Simulation summary

amorphous As26Ge18S56
functional: r²SCAN with HSE06's shift
remark: a learned potential made the glass
refractive index at 1550 nm: 2.354

non-crystalline Si–Ca–Al–O–N (34.2 at.% Si, 6.4 at.% Ca, 2.1 at.% Al, 16 at.% O and 41.3 at.% N)
functional: r²SCAN with HSE06's shift
remark: a learned potential made the glass
calculated Tauc gap: 4.77 eV
refractive index at 633 nm: 1.918

Si0.91Ti0.09Ox glass
functional: r2SCAN
remark: a learned potential made the glass
formation energy: -2.926 eV/atom

non-crystalline Ga21.6In18.4O60
functional: r²SCAN with HSE06's shift
remark: a learned potential made the glass
refractive index at 633 nm: 2.011

non-crystalline Hf–Al–Si–O–N (26.1 at.% Hf, 7.5 at.% Al, 5.9 at.% Si, 30.2 at.% O and 30.2 at.% N)
functional: r²SCAN with HSE06's shift
remark: a learned potential made the glass
calculated Tauc gap: 3.47 eV
refractive index at 633 nm: 2.277

non-crystalline Si–Mg–O–N (34.3 at.% Si, 6 at.% Mg, 29.8 at.% O and 29.8 at.% N)
functional: r²SCAN with HSE06's shift
remark: a learned potential made the glass
calculated Tauc gap: 5.19 eV
refractive index at 633 nm: 1.773

amorphous B42C41Si10H7 at 2.721 g/cm³
functional: r²SCAN+rVV10
remark: a learned potential made the glass
Young's modulus: 349 GPa
mean bond length: 1.667 Å
formation energy: 0.214 eV/atom
pressure: 12 GPa

amorphous N50Si50 at 2.854 g/cm³
functional: r2SCAN
remark: a learned potential made the glass
static dielectric constant: 9.96

non-crystalline Al–Si–Y–O–N (16.9 at.% Al, 16.9 at.% Si, 8.5 at.% Y, 28.8 at.% O and 28.8 at.% N)
functional: r²SCAN with HSE06's shift
remark: a learned potential made the glass
calculated Tauc gap: 4.60 eV
refractive index at 633 nm: 1.944

non-crystalline Si–B–O–N (32.3 at.% Si, 4.4 at.% B, 47.5 at.% O and 15.8 at.% N)
functional: r²SCAN with HSE06's shift
remark: a learned potential made the glass
calculated Tauc gap: 5.28 eV
refractive index at 633 nm: 1.600

non-crystalline GaGeSeS (atomic ratio Ga:Ge:Se:S = 20:18:12:50)
functional: r²SCAN+rVV10
remark: a learned potential made the glass
density: 3.429 g/cm³
Young's modulus: 28.1 GPa
mean coordination: 2.94
mean bond length: 2.301 Å
formation energy: -0.460 eV/atom

non-crystalline Zn–W–Si–Ge–O (19 at.% Zn, 7.4 at.% W, 7.1 at.% Si, 3.7 at.% Ge and 62.8 at.% O)
functional: r2SCAN
remark: a learned potential made the glass
static dielectric constant: 9.76